According to TASK, a film with its surfaces parallel to the (112̄0) planes of YCuP (about 8 Å thick (on the ordered crystal's own axes)) has a DOS within ~0.2 eV of EF of 0.557 states/eV per atom.

At the DFT-PBEsol level, a La₄YIn₅(110) slab (P4/mmm) (5.4 Å film) shows a DOS within ~0.2 eV of EF of 0.872 states/eV per atom.

At the BLYP level, a La₃IrSn₃Ge₂(101̄0) slab (P6̄2m) (19.8 Å film) (remark: doubtful: the cells may differ in a second way, such as a distortion that only some of them made, so their differences needn't come from the stated change) shows a DOS within ~0.2 eV of EF of 0.446 states/eV per atom.

At the r²SCAN+SOC level, Cs₂TcBr₄I₂ (I4/mmm) shows a DOS within ~0.2 eV of EF of 1.277 states/eV per atom.

According to DFT (r2SCAN), a Ta₃W₄Mo₂(0001) slab (P3̄m1) (16.5 Å film) has a DOS within ~0.2 eV of EF of 0.642 states/eV per atom.

According to DFT-PBEsol, CeScSb (I4/mmm) has a DOS within ~0.2 eV of EF of 3.729 states/eV per atom, a spin polarization around the Fermi energy of 61.46 % and a highest spin magnetic moment among all atomic sites of 0.925 Bohr magnetons.

According to DFT-PBEsol, a HfNiAuAl(101̄0) slab (P3̄m1) (11.0 Å film) has a DOS within ~0.2 eV of EF of 0.625 states/eV per atom.

According to HSE12s, a Cu₅Ge(100) slab (C2/m) (15.3 Å film) has a DOS within ~0.2 eV of EF of 0.189 states/eV per atom.